Simulation summary

We ran HSE06 on substitutional Ru on the In site ($\mathrm{Ru_{In}}$) in bixbyite In$_2$O$_3$ (6-coordinate In site, mean In–O bond length 2.18 Å, spin-only moments 2 μB (charge +1) and 1 μB (charge 0)) (remark: the carrier changes its orbital on the way; a real capture probably passes through an excited state; the host also self-traps holes; from an extrapolated curve; such barriers missed their lab check, and real ones can be far lower) and found that its classical capture barrier from the configuration-coordinate curves (hole capture at charge 0) is 1.03 eV.
When Mn on Mg's site in MgO (Fm-3m) (net spin 4 μB at charge +1 and 5 μB at charge 0) is calculated with HSE06 (remark: from an extrapolated curve; such barriers missed their lab check, and real ones can be far lower), the classical capture barrier from the configuration-coordinate curves (hole capture at charge 0) is 0.21 eV.